Computed values

We ran DFT-r2SCAN on a (001)-oriented surface of CaBe2Ge2-type Ir₂HoSi₂ (terminated by a half-occupied layer of Ho over Ir and, on the other side, terminated by a half-occupied layer of Ho over Si) and found that its avg. surface energy γ_s is 2.00 J/m2 and its directionally averaged mean tensile surface stress f is 1.6 N/m.

We ran DFT-r2SCAN on the (0001) surface of MoFe2 Laves phase in P63/mmc (ending in Mo over Fe) and found that its electron work function is 4.38 eV.

We ran DFT-r2SCAN on a (101̄0)-oriented surface of C36 Zn₂Hf in P6₃/mmc (terminated by Hf₄Zn₂ over 2 Zn) and found that its electron work function is 3.74 eV.

When N at the Si position in orthorhombic BaSi₂ (4c site at fractional coordinates (0.2, 0.25, 0.47), growth optimized for forming this defect) is calculated with r2SCAN with HSE06 band edges (remark: further charges may be stable), the formation energy with the Fermi level at midgap is 2.17 eV.

When the (110) surface of Bi2PdO4 in P4/ncc (ending in half a plane of Bi over 2 O, from the bulk band edges) is calculated with DFT-HSE06, the EA is 2.22 eV.

We ran DFT-HSE06 on a (101̄1)-oriented surface of trigonal Mg₂CaN₂ in P3̄m1 (terminated by Mg over N, from the bulk band edges) and found that its EA is 0.24 eV.

We ran r2SCAN with HSE06 band edges on Br at the Se position in orthorhombic CuBSe₂ in Pna2₁ (4a position (0.06, 0.6, 0.66), optimal growth conditions for forming this defect) and found that its formation energy with the Fermi level at midgap is 2.64 eV.

We ran DFT-r2SCAN on a pair of N_Ta and Ta_N antisite defects in hexagonal Ta₅N₆ in P6₃/mcm (charge: 0) (remark: ends as another defect, in which an exchanged atom lies far from the site that it was given) and found that its antisite pair formation energy (nearby sites) is 5.49 eV.